an antiparallel bilayer of H-WTe2 on PtS2 in AbC AcA stacking, sites lettered from the bottom, anions in capitals, strained to a common lattice; DFT-LDA (remark: not checked against measurements); interlayer spacing between the facing atomic planes 2.851 Å; electrostatic potential step (vacuum above minus below) 567.7 mV; interlayer shear mode of rigid layers 24.4 cm-1; interlayer breathing mode of rigid layers 29.9 cm-1
C diffusion along the coincidence interface of Ru(0001) with β-Si3N4(0001), lattices matched 25:3 by surface cells, in-plane rotation 30°, Si3N4 lattice strained to fit by 2.6% and 2.6%; GGA-PBEsol (remark: the same calculation in r2SCAN missed its lab check; an idealized interface); activation energy including any defect formation (along [2-1-10]) 1.59 eV; activation energy including any defect formation (along [01-10]) 1.59 eV; activation energy in the easiest direction minus the bulk's 0.01 eV; activation energy in the easiest direction minus the bulk's, plus the segregation energy -1.18 eV